perovskite KNbO3, (001) film at 0% biaxial strain, space group R3m, pseudocubic axes a ≤ b by LDA (remark: not checked against measurements) -> avg. Nb polar shift ∥ a 0.079 angstrom, site-averaged Nb polar displacement δb 0.079 angstrom, average polar displacement of Nb along c 0.079 angstrom